Mg₃Au₂Ag₂ (space group C2/m), Ca_Mg defect (next to 2 Ag, 6 Au and 6 Mg), on 1 of 12 sublattice sites
functional: HISS
density of states within about 0.4 eV of the Fermi level: 0.233 states/eV per atom

CaPdZnGa (space group R3m)
functional: GGA-PBEsol
density of states within about 0.2 eV of the Fermi level: 0.502 states/eV per atom
mean Fermi velocity: 5.789 10⁵ m/s

IrPt₂Sn₄ (10-11) surface (space group R-3m), film thickness 10.9 Å
functional: GGA-PBEsol
work function: 4.34 eV

InAlAsSb (space group Pmmn), (100) surface, 17.5 Å film
functional: HSE06 hybrid DFT
work function: 4.13 eV

K₂N₂F (space group P-1), C_N defect, on 1 of 14 sublattice sites
functional: r2SCAN meta-GGA
substitution energy: -0.44 eV

Hf₂Zr₂CN₃ (space group P3m1), Bi_Zr defect (next to 6 N), on 1 of 8 sublattice sites
functional: LAK
remark: doubtful: it includes the strain energy of another functional's geometry
substitution energy: 7.39 eV

ordered Ta₁.₇₅Nb₀.₂₅C (space group Pm)
functional: r2SCAN meta-GGA
energy of formation: -0.71 eV/atom

RbGaP (010) surface (space group C2/m), film thickness 9.9 Å
functional: N12-SX
calculated smallest direct gap: 1.209 eV

Al₃PO₇ (space group R3m), neutral V_O defect (2-fold site), 33-atom supercell, referenced to the pure elements
functional: vdW-DF-C09
defect formation energy: 4.58 eV

CuAu-type NbIr, Al_Nb defect, doped with 6.25% aluminum
functional: r2SCAN meta-GGA
lattice constant a: 2.868 Å
lattice constant c: 3.830 Å
mean distance from the doped site to its 12 nearest neighbours: 2.793 Å
change in volume per atom: -0.606 %

ordered Mg₀.₆Zn₀.₃Hg₀.₁S₀.₂Te₀.₈ (space group Cm)
functional: PET-MAD-S 1.6+D3(BJ) (machine-learned potential)
energy of formation: -0.85 eV/atom

CrIrAl2 (space group Fm-3m), (110) surface, 8.5 Å film
functional: BEEF-vdW
remark: doubtful: it includes the strain energy of another functional's geometry
surface energy: 1.77 J/m2